PBEsol gives the cobalt palladium silicide Co₄PdSi₅ (space group P4/m, no. 83) a magnetization M of 0.10 μB per atom. r2SCAN gives the bismuth ruthenium aluminum oxide Bi₂RuAlO₆ (space group R3̄m, no. 166) (on the lattice of Bi2RuFeO6) a DOS near E_F (about ±0.2 eV) of 0.294 states/eV per atom, a degree of spin polarisation around E_F of -100 % and a largest local spin magnetic moment μ_spin of 0.792 μ_B.